Calculated properties

substitutional Mo on Al sites at the NiAl(110)/O-terminated α-quartz SiO2(0001) coincidence interface, most stable site, solute coverage 1 atom per 1.74 nm², 15:8 coincidence cell, 30° rotation, SiO2 strained 2.9% and 0.8% by DFT-r2SCAN (remark: an idealized interface, with no sites tried inside the SiO2; the partner has distorted) => smallest Mo-Ni spacing around the Mo solute 2.37 Å, smallest Mo-Al spacing around the Mo solute 2.93 Å, Bader charge of the Mo solute 0.68 e, μ_Hirshfeld(Mo solute) 0.00 Bohr magnetons, Voronoi volume of the Mo solute 11.9 Å^3